Computed values

crystal & symmetry & case & method & remark & result & experimental value \\
\hline
wurtzite AlAs & P63mc & Si substituting for Al, 4.17% Si & DFT-PBE & - & unit-cell edge length a 4.048 Å; c-axis lattice parameter 6.651 Å; mean dopant-site bond length (CN = 4) 2.471 Å; change in cell volume per atom 0.038 % & - \\
BN & P-6m2 & sheet, 1 layer & DFT (LDA) & - & cleaving energy 0.2 J/m2 & - \\
SnSiO4 (010) & Cmmm, no. 65 & 6.4 Å thick layer & DFT-HSE06 & - & IP 8.7 eV & - \\
Ta2W2TiC5 (110) & I4/mmm, no. 139 & 8.8 Å thick layer & DFT-PBEsol & - & work function Φ 3.9 eV & - \\
ZrTi3O8 (100) & Cmmm, no. 65 & 9.7 Å thick layer & DFT (LDA) & - & surface formation energy 1.1 J/m2 & - \\
InGaS2 & R3m, no. 160 & two-dimensional crystal, layer count 3 & HSE06@PBE & doubtful & IP 6.7 eV & - \\
CdCl2-type manganous chloride & - & two-dimensional crystal, layer count 3 & DFT (LDA) & not the ground state & EA 5.1 eV & - \\
W3Mo2 & Fmmm & (010) surface, 8.9 Å film & DFT-PBEsol & - & surface formation energy 3.4 J/m2 & - \\
InGaAl2Sb4 & R3m & (11-20) surface, 6.6 Å film & DFT-PBE & doubtful: it includes the strain energy of another functional's geometry & surface formation energy 0.5 J/m2 & - \\
cubic cadmium difluoride (110) & - & 15.2 Å thick layer & r²SCAN+D3(BJ) & - & EA 4.0 eV & CdF2 (fluorite, Fm-3m): electron affinity = 4 eV (single crystal, photoemission yield) \\
Ruddlesden–Popper Ba3Zr2O7 & - & As atom occupying an O lattice site (As_O) (site 2 of 3), As doping level: 14.3% & HSE03 & - & calculated largest spacing between adjacent energy levels near the Fermi level 1.305 eV; calculated highest occupied to lowest unoccupied eigenvalue gap 0.000 eV & - \\
HfZrSi2O8 & I-4m2 & neutral Si vacancy (site 1 of 2), 36-atom cell & DFT-PBEsol & - & average outward displacement of the defect's nearest neighbors 0.045 Å; largest host-atom relaxation distance 0.086 Å & - \\
Mo2GaC MAX phase & - & W atom occupying a Mo lattice site (W_Mo), W doping level: 25% & DFT-r2SCAN & - & unit-cell edge length a 3.064 Å; c-axis lattice parameter 13.07 Å; mean dopant-site bond length (CN = 3) 2.117 Å; change in cell volume per atom 0.035 % & - \\
SnBiSbSe4 & R3m, no. 160 & - & vdW-DF-cx & - & calculated band gap Eg 0.2 eV & - \\
LuYO3 & P3m1 & (11-20) surface, 3.6 Å film & DFT-PBE & - & calculated direct band gap 3.028 eV & - \\
GeBiSbTe4 & R3m, no. 160 & two-dimensional crystal, layer count 2 & DFT-HSE06 & - & calculated direct band gap 0.893 eV & bulk GeBiSbTe4 (trigonal, R-3m): band gap = 0.2 eV \\